Simulation summary

| Formula | Space group | Theory | Result |
|---|---|---|---|
| Mn3LiRb4Br12 | Im-3m | r²SCAN+U+rVV10 | η of the EFG at Mn 0.00; Mn quadrupolar coupling magnitude 21.5 MHz; highest pure quadrupole resonance frequency of manganese 6.45 MHz |
| FeMnLaGe2 | I-4m2 | DFT (r2SCAN) | 3d orbital population per Fe atom (occupied states) 6.7; band center ε_3d − EF of occupied Fe states -2.71 eV; 4s orbital population per Ge atom (occupied states) 1.4; band center ε_4s − EF of occupied Ge states -9.02 eV; 4p orbital population per Ge atom (occupied states) 3.2; band center ε_4p − EF of occupied Ge states -2.97 eV |
| Mo5Ti | C2/m | DFT (r2SCAN) | stiffness matrix element C44 92.2 GPa; stiffness matrix element C55 95.9 GPa; stiffness matrix element C66 135 GPa; stiffness matrix element C15 -18.8 GPa; stiffness matrix element C25 -18.5 GPa; stiffness matrix element C35 27.9 GPa |
| Co4DyBaO7 | Cmc2_1 | r²SCAN+U | DOS effective mass md* of the conduction band 9.1 m_e; effective density of states in the conduction band at 300 K 6.9e+20 cm^-3; splitting between the lowest CB and the next like-spin CB 0.00 eV; hole effective mass 4.4 m_e; mdh* 7.1 m_e; effective density of states at the valence band edge at 300 K 4.8e+20 cm^-3 |
| Ir3Rh3V2 | Pm | DFT (r2SCAN) | total DOS at the Fermi energy calculated with SOC 0.45 per eV per atom; cohesive energy including spin-orbit coupling 6.02 eV/atom |
| MnK4S4 | P4_2/nmc | r²SCAN+rVV10 | E_form -1.19 eV/atom |
| SbPS4 | P21/m | r²SCAN+rVV10 | me* at 10° from c 0.37 m_e; electron mass parallel to the b-axis 1.6 m_e; me* at 10° from the (100) plane normal 2.0 m_e |
| pentahydroborite (CaB2O(OH)6·2H2O) | - | r²SCAN+rVV10 | pressure derivative of the band gap 103 meV/GPa; theoretical change in band gap per unit volumetric strain -5.14 eV; theoretical logarithmic volume derivative of the minimum direct bandgap -5.29 eV; B 50.0 GPa |